Calculated properties

crystal  system  experimental value  method  remark  mean electron mobility in the plane of strain at 300 K [cm²/Vs]  direction-averaged hole drift mobility at 300 K [cm²/Vs]  mean μ_p within the strained plane at T = 300 K [cm²/Vs]
wurtzite SiC  +3% biaxial strain in the (0001) plane  unstrained SiC (4H): electron mobility = 1000 cm²/(V s) (bulk mobility, upper value); unstrained SiC (phase not stated): hole mobility = 40 cm²/(V s) (300 K, drift mobility, highest value obtained)  PBEsol on HSE06 bands + SOC  doubtful  769.7  480.4  217.7